First-principles data

1. Rh in Fm-3m, free-standing 0.63 nm diameter [110] nanowire, 6 atoms per repeat, 300 K, current along the wire: DFT (r2SCAN) (remark: not checked against measurements; magnetic here, unlike the bulk, perhaps spuriously; functionals differ widely on its moments; a lower magnetic state may have been missed) ballistic conductance G_b with E_F shifted by -0.2 eV 7.04 G₀, ballistic conductance G_b with E_F shifted by -0.1 eV 5.96 G₀, ballistic conductance G_b with E_F shifted by +0.1 eV 5.44 G₀, ballistic conductance G_b with E_F shifted by +0.2 eV 5.12 G₀
2. α-cristobalite SiO2(101) with 4.9 Q³ silanols/nm², surface O atom (bonded to Si, and to W of the adsorbate; 0.4 Å below the adsorbate-free surface's top heavy atom) beside the adsorbed product of the step O-H* + W(NtBu)2(NMe2)2 → O-W(NtBu)2(NMe2)* + HNMe2, coverage 0.61 per nm²: r²SCAN+rVV10 (remark: the product may have lower forms) O-Si bond distance 1.60 Å, d(O–W_ads) 1.91 Å
3. H_i near the o-Hf0.5Zr0.5O2(100)/a-SiO2 interface, 2.8 Å into the amorphous SiO2 from interface 2, bonded to 1 O at charge +1, bonded to 1 Si + 1 Zr at charge -1: TASK (remark: one site in one model; shallow levels aren't counted; its depth differs with its charge) preferred charge state with E_F at the top of the valence band of orthorhombic Hf0.5Zr0.5O2 1 e, stable charge q for E_F at the CBM of orthorhombic Hf0.5Zr0.5O2 -1 e
4. gaseous BMe2(StBu), name: (tert-butanethiolato)dimethylborane: binary-encounter-Bethe (BEB) theory on Hartree-Fock orbitals with an ωB97M-V threshold (remark: not checked against measurements) peak total electron-impact ionisation cross-section 21.7 Å², E(σ_max) for electron-impact ionization 72 eV
5. amorphous Ta2O5 with 4.7 OH per nm², reaction Ru(PhEt)(Et-chd) → RuC8H12* + C8H10* (Ru(PhEt)(Et-chd) = (1-ethyl-1,4-cyclohexadiene)(ethylbenzene)ruthenium), 1.27 nm² cell, gas at 10 Pa: transition-state theory on r²SCAN+rVV10 (remark: this method missed its lab check on sticking probabilities; a by-product's leaving isn't counted; a lower path may exist; crowded by its periodic images; one patch of a glass that a learned potential made; the product can fall back, so it assumes a further step that takes 1 s; the saddle may be that of another motion; the slab has a lower form; with estimated vibrations) log10 of the net rate per site in s⁻¹ at 150 °C, for this reaction in the absence of competing ones -14.2, log10 of the net rate per site in s⁻¹ at 250 °C, for this reaction in the absence of competing ones -13.2, log10 of the net rate per site in s⁻¹ at 350 °C, for this reaction in the absence of competing ones -13.6, log10 of the net rate per site in s⁻¹ at 450 °C, for this reaction in the absence of competing ones -13.9
6. β-Si3N4(0001) (NH2: 6.0/nm², NH: 6.0/nm²), reaction N-H* + SiH2(NHtBu)2 → N-SiH(NHtBu)2* + H2 (first ligand exchange), 1.50 nm² cell: transition-state theory on HSE06-D3(BJ)//r²SCAN+rVV10 (remark: r2SCAN+rVV10 missed its lab check on barriers; a higher saddle may lie on the way) base-10 log of the elementary-step rate constant, in s⁻¹, from the adsorbed initial state at 100 °C -4.3, base-10 log of the elementary-step rate constant, in s⁻¹, from the adsorbed initial state at 200 °C -0.8, base-10 log of the elementary-step rate constant, in s⁻¹, from the adsorbed initial state at 300 °C 1.4, base-10 log of the elementary-step rate constant, in s⁻¹, from the adsorbed initial state at 400 °C 3.0
7. HfSiO4 in I41/amd, Si on Hf's site, charge -2, atom: Si with 4 O at 1.89 to 2.44 Å, part of the defect: r²SCAN ΔSCF (remark: such values missed their lab check; the frozen core may make Si's shifts 10 to 20% too large) Si 2p core-electron binding energy shift (ΔCEBE) relative to the pristine lattice -1.71 eV, Si 2p BE shift due to initial-state effects, relative to the perfect lattice -1.80 eV, core-hole screening component of the silicon 2p XPS chemical shift vs. the defect-free crystal 0.09 eV
8. clean W(100), one impact of a neutral 8 eV He atom, incident along the normal, on a line that passes 1.45 Å from W at the top and 1.70 Å from W at the top, slab at 0 K, at the moment of the greatest force on the projectile: r²SCAN+rVV10 on r²SCAN geometries (remark: not checked against measurements; one trajectory, not a mean) potential energy with respect to the substrate at rest and the projectile at infinite separation 6.21 eV
9. coherently strained Nb on Mo(110): r²SCAN+rVV10 biaxial misfit strain relative to the film's own bcc (110) plane (tensile positive) -4.6 %
10. CaNi2Si in P63/mmc: PBEsol + Boltzmann transport (remark: the same calculation in r2SCAN missed its lab check) ρ_ph along the a axis at 295 K 8.04 μΩ-cm, phonon-limited electrical resistivity along c at 295 K 42.6 μΩ-cm, orientationally averaged phonon-limited resistivity at 295 K 11.0 μΩ-cm
11. gaseous Mo(OH)4, name: tetrahydroxomolybdenum: r²SCAN-D4//ωB97X-D3(BJ) (remark: not checked against measurements; a ground state's spin is unsure) AEA 0.68 eV, vertical detachment energy (VDE) of the anion 1.85 eV
12. gaseous Ni(vtms)(CO)2⁻, doublet, anion of: dicarbonyl(vinyltrimethylsilane)nickel: ωB97X-D3(BJ) minimum Hirshfeld spin population of an individual coordinated CO 0.30, highest Hirshfeld spin population among the CO ligands 0.34
13. polar Pca2₁ phase of HfO2 with 12.5 cat.% Sc and compensating vacancies on 3.12% of O sites, (001) film at -2% biaxial strain, one quasi-random Hf28Sc4O62 cell: HSE06 on r²SCAN+rVV10 geometries (remark: not checked against measurements) calculated band gap (counting any defect levels) 5.39 eV
14. H3PO4-assisted hydrolysis of the Si–N bond in the silicon nitride cluster model Si(NH2)(OH)2-N(SiH3)2 in aqueous solution, 3 further explicit waters, etchant at 1 mol/L, associative path: ωB97M-V/C-PCM//B3LYP-D4 (remark: this method missed its lab check; the change with temperature is unreliable; ωB97M-V's Si-N barriers are far below those from measured etch rates) log10 of the Eyring rate constant per bond (s⁻¹) at 80 °C and 1 M etchant 7.2, log10 of the Eyring rate constant per bond (s⁻¹) at 160 °C and 1 M etchant 6.2
15. a-TiO2 with a surface OH coverage of 4.1 per nm², HfCl4 adsorbed on a full inhibitor layer of ethanol (bound by EtOH + OH* → C2H5O* + H2O; 4.1 per nm²), 1.46 nm² cell, gas at 10 Pa: transition-state theory on r²SCAN+rVV10 (remark: not checked against measurements; one patch of a glass that a learned potential made; with estimated vibrations) log10(equilibrium coverage) of the molecularly adsorbed species at 250 °C, as a fraction of sites and with reactions neglected 0.0
16. ZrO2 with the monoclinic P21/c structure, Sm acceptors on 6.25% of the cation sublattice, O-site vacancies (1.56%) providing charge compensation, stress-free, one quasi-random Zr30Sm2O63 cell: hybrid DFT (HSE06) (remark: not checked against measurements) shortest axis of the pseudocubic unit cell 5.191 Å, intermediate pseudocubic lattice constant 5.211 Å, long-axis lattice parameter of the pseudocubic cell 5.355 Å
17. polar o-phase (Pca21) ZrO2 (101) film with 8 layers of metal ions and vacuum on both sides, polar axis c, with 3 H2O taken up on each face and 1 × (H⁺ taken off on the positive face and H⁺ added on the negative face) per 37 Å² cell: r²SCAN on r²SCAN+rVV10 geometries (remark: not checked against measurements) surface energy per unit area (mean of both faces, relative to the crystal and free H2O at 0 K) -0.15 J/m², total energy referenced to the bulk monoclinic (P21/c) crystal and isolated H2O molecules at T = 0 K 6.1 meV per cation, energy of the uncleaved crystal above the bulk monoclinic phase (space group P21/c) 50.0 meV per cation, H2O adsorption energy per cell relative to the bare film (negative = favorable) -9.502 eV
18. amorphous In-Zn oxide (In:Zn = 1:1), O atom (neighbours In at 2.15 Å (which has 5 O), In at 2.21 Å (6 O), In at 2.26 Å (6 O), In at 2.45 Å (5 O)), defect-free, quenched sample 2, 1 eV broadening, energy scale calibrated to ZnO's measured peak: r²SCAN with a full core hole (remark: not checked against measurements; a learned potential made the glass) X-ray absorption cross-section σ at O K-edge peak 1 of 2 0.99 Mb, cross section at the 2nd of 2 maxima in the O K-edge NEXAFS 0.95 Mb
19. 4H-SiC, H_i–O_i complex, 4H polytype, charge 0, spin 1/2, about C1 symmetry, nucleus: C with 4 Si at 1.89 Å, 3.62 Å from the atom with the most spin: hybrid DFT (HSE06) (remark: this charge is never the stable one) principal ¹³C hyperfine coupling constant of smallest magnitude 30.4 MHz, ¹³C hyperfine tensor eigenvalue with the second-largest absolute value 30.6 MHz, principal ¹³C hyperfine coupling constant of largest magnitude 31.0 MHz, core contribution to A_iso(¹³C) 0.93 MHz
20. hydroxylated m-HfO2(-111) with 2.3 terminal and 2.3 bridging OH groups per nm², reaction OH* + MeSO3H → O3SMe* + H2O (surface group's replacement), 1.31 nm² cell: r²SCAN+rVV10 (remark: not checked against measurements; no saddle was found; the barrier from the intact adsorbed state is unknown) activation barrier relative to the start of the reaction pathway 0.00 eV, energetic span δE, max(E_j − E_i) with state j after state i, desorption included 1.33 eV
21. bare Mo(110), reaction Ru(tmm)(CO)3 → C7H5O3Ru* + H* (by C-H scission; Ru(tmm)(CO)3 = tricarbonyl(trimethylenemethane)ruthenium) at a full inhibitor layer of pyridine (bound by pyridine → C5H4N* + ½ H2; 4.6 per nm²), 1.54 nm² cell: optB88-vdW//r²SCAN+rVV10 (remark: not checked against measurements) saddle-point energy relative to the isolated reactants 2.15 eV, ΔE‡ (from the adsorbed state) 2.76 eV, transition-state destabilization by the inhibitor (positive if raised), inhibited minus uninhibited surface at their respective best sites 6.43 eV, ΔE_rxn (separated reactants → adsorbed products) 0.98 eV
22. bond-breaking step that turns adsorbed AlCl2F into adsorbed AlClF plus chlorine adatom on Al/Rh-terminated RhAl(110): harmonic transition-state theory on rev-vdW-DF2 (remark: this method missed its lab check on barriers; the saddle has no imaginary mode on a rigid slab) decadic logarithm of the forward rate coefficient in s⁻¹ at 200 °C 11.9, decadic logarithm of the forward rate coefficient in s⁻¹ at 300 °C 12.1, decadic logarithm of the forward rate coefficient in s⁻¹ at 400 °C 12.3, base-10 logarithm of the per-site reverse rate constant in s⁻¹ at 300 °C and unit coverages 10.7, log₁₀ of the surface reaction probability per collision from the gas phase at 300 °C 0.0
23. *CHCHC → *CHC + *CH on the Si-terminated (110) facet of Mo3Si: rev-vdW-DF2 (remark: this method missed its lab check) barrier height from the adsorbed reactant to the transition state 1.69 eV
24. c-BN, S_N, in its lowest form at each charge: hybrid DFT (HSE06) (remark: not checked against measurements) hydrostatic strain-induced shift in formation energy for charge state q = +1 at ΔV/V = -1.5%, with E_F at the valence band maximum 351 meV, hydrostatic strain-induced shift in formation energy for charge state q = +1 at ΔV/V = +1.5%, with E_F at the valence band maximum -342 meV, formation enthalpy change of the defect in charge state +1 with -2% equibiaxial strain in the (001) plane, Fermi energy at the valence-band edge 846 meV, formation enthalpy change of the defect in charge state +1 with +2% equibiaxial strain in the (001) plane, Fermi energy at the valence-band edge -519 meV, formation energy change ΔE_form at the VBM for defect charge +1 (uniaxial stress ∥ [110], -1% strain) 237 meV, formation energy change ΔE_form at the VBM for defect charge +1 (uniaxial stress ∥ [110], +1% strain) -132 meV